tetragonal DyCu2Ge2 in I4/mmm, (103) surface | GGA-PBEsol | work function 4.16 eV
rhombohedral CaNbF6 in R-3m | r²SCAN | volume 18.9 Å^3/atom